Calculated properties

PtPd9Sb2 (P4/mmm); r2SCAN; C_abs/V of a small sphere in water (400–700 nm): 14 μm²/μm³; C_abs/V of a small sphere in water (700–1350 nm): 3.6 μm²/μm³